[rVV10] ordered TiW₀.₅Mo₀.₅SSe₃ (Pmm2): min. optical phonon freq. at Γ (imag. as negative) = 20.02 cm⁻¹
[hybrid DFT (HSE06)] SnSbAsO₆ (P312): theoretical bandgap energy = 2.66 eV